Computed values

[PET-OMat-S (machine-learned potential)] HfZrNbN2 in #160: modulus of rigidity (Hill average) = 104.6 GPa, VRH Young's modulus = 268.9 GPa, elastic constant C11 = 360.9 GPa, elastic constant C12 = 113.1 GPa, elastic constant C13 = 145.3 GPa, elastic constant C33 = 351.5 GPa
[PET-OMAD-S (machine-learned potential)] RbAlSbH in P63mc: modulus of rigidity (Hill average) = 17.31 GPa, VRH Young's modulus = 42.66 GPa, elastic constant C11 = 58.55 GPa, elastic constant C12 = 23.42 GPa, elastic constant C13 = 10.99 GPa, elastic constant C33 = 39.57 GPa
[MACE-MPA-0 (machine-learned potential)] Zr6C in #162: modulus of rigidity (Hill average) = 32.31 GPa, VRH Young's modulus = 87.12 GPa, elastic constant C11 = 136.9 GPa, elastic constant C12 = 73.77 GPa, elastic constant C13 = 68.11 GPa, elastic constant C33 = 168.0 GPa
[SevenNet-l3i5 (machine-learned potential)] Ni5AuAgIn5 in #8: modulus of rigidity (Hill average) = 34.94 GPa, VRH Young's modulus = 94.22 GPa, ν_VRH = 0.348, longitudinal wave speed cL in a polycrystal = 4.098 km/s, transverse sound velocity vt of the polycrystalline aggregate = 1.977 km/s, elastic Debye temperature θD = 251.8 K